First-principles data

- tetragonal TaRhNi₂ (I4̄m2, #119): r²SCAN (remark: doubtful) EPC constant λ 0.251
- Hf2Zr3Cu (P4/mmm): GGA-PBEsol (remark: without LO-TO splitting) maximum zone-center phonon frequency (no LO-TO splitting) 180 cm⁻¹
- tetragonal RbNa₂TeH (P4/mmm, #123): LDA mean atomic volume 24.8 Å³ per atom
- trigonal MgCd₃Hg₂Se₆ (P3m1, #156): N12 ΔEf -0.49 eV/atom
- orthorhombic TaWB (Cmcm, #63): PET-MAD-S 1.6 (machine-learned potential) compression modulus 238 GPa
- tetragonal SrBaTi₂N₄ (P4mm, #99): WC theoretical smallest valence-to-conduction band gap at the same k-point 0.795 eV
- orthorhombic Au₃In (Pmm2, #25): r²SCAN average DOS within approximately ±0.2 eV of the Fermi level 0.265 states/eV per atom, mean magnitude of the group velocity on the Fermi surface 12.34 10⁵ m/s, direction-averaged Drude plasma frequency 7.729 eV, directionally averaged resistivity–mean free path product 10.81 10⁻¹⁶ Ω m²
- orthorhombic CsRbSrCaAs₂ (Pmm2, #25): r²SCAN mean high-frequency relative permittivity 5.366, static refractive index n(0) averaged over directions 2.317
- TaNiSi (C2/m): r²SCAN lattice parameter along the a axis 9.123 angstrom, lattice constant b 3.697 angstrom, c 6.107 angstrom, ρ_calc 11.15 g/cc, average nearest-neighbour interatomic distance 2.353 angstrom, angle between the a and c axes of the conventional cell 129.2 degrees
- orthorhombic Ag₂SnSSe₂ (Cmc2₁, #36): PET-OMat-S (machine-learned potential) ΔEf -0.24 eV/atom
- Ge (Cmcm): evGW0@r2SCAN theoretical smallest valence-to-conduction band gap at the same k-point 0.801 eV
- tetragonal LiCd₂AlSe₄ (I4̄, #82): DD-r2SCANH theoretical smallest valence-to-conduction band gap at the same k-point 3.228 eV
- orthorhombic KRbAg₂O₄ (Amm2, #38), at 2.5 GPa: HSE06+BSE binding energy E_bind of the lowest momentum-direct exciton 1.915 eV
- SrNiCl6 (R-3m): r²SCAN ΔEf -1.37 eV/atom
- orthorhombic Be₄ZrTi (Immm, #71): HISS minimum optical phonon frequency ω_min at the Γ point (imaginary modes negative) 107.4 cm⁻¹
- Fr2AgAu5S4 (P-1): PET-MAD-S 1.6 (machine-learned potential) (remark: doubtful: it relaxed to a cell whose proportions differ from the given one's by over 8%) modulus of rigidity (Hill average) 6.18 GPa, E_Hill 15.63 GPa, highest Gamma-point phonon wavenumber of the calculated cell 332.7 cm⁻¹, ΔE_mix vs. P3̄m1 FrAg₃S₂ and P3̄m1 FrAu₃S₂ -5.941 meV atom⁻¹, isotropic Poisson ratio (VRH) 0.265, isotropic aggregate VP 1.611 km/s